With r2SCAN+rVV10, we obtain for Cs2KLiSe2 (Ibam) an energy above hull of 45 meV/atom, a cohesive energy of 2.91 eV/atom and a density of 3.87 g/cm³.
Calculations on MgPd₄Pt₄ (I4/mmm) with r2SCAN meta-GGA yield a states at Fermi level with spin-orbit coupling of 1.00 per eV per atom.